Computed values

rev-vdW-DF2 gives the band of the bend of OH bonded to Si (one mode per cell) at the reacting site after the step O-H* + O-Hf(NEtMe)3* → (O)2Hf(NEtMe)2* + HNEtMe (earlier: Hf(NEtMe)4 binds at O-H and loses NEtMe as HNEtMe) on amorphous SiO2 with 4.1 OH/nm² (lateral cell size 1.5 nm²) (remark: not checked against measurements; one small patch, and a learned potential made the glass; the product may have lower forms) an infrared intensity per cell for polarization perpendicular to the surface of 2.5 km/mol.
rev-vdW-DF2 predicts that the band of the antisymmetric C-H stretch of CH3 bonded to C (mixed with the antisymmetric C-H stretch of CH3 bonded to N; 8 modes per cell) at the reacting site after the step Hf(NEtMe)4 → Hf(NEtMe)3* + NEtMe* on pristine Si(100) in the p(2×2) asymmetric-dimer structure (lateral cell size 1.2 nm²) (remark: not checked against measurements; the product may have lower forms) has an infrared intensity per cell for polarization perpendicular to the surface of 28 km/mol.